Within HSE06, Al2InBP4 in R3m is found to have a calculated Eg^dir of 0.972 eV.
Within N12, YLaCa4Se6 in C2/m is found to have a density of electronic states g(E) within roughly 0.4 eV on either side of the Fermi level of 0.376 states/eV per atom and an energy relative to the composition-weighted average of Ca2LaSe3 and Ca2YSe3 in their P-3m1 forms of 3.823 meV/atom.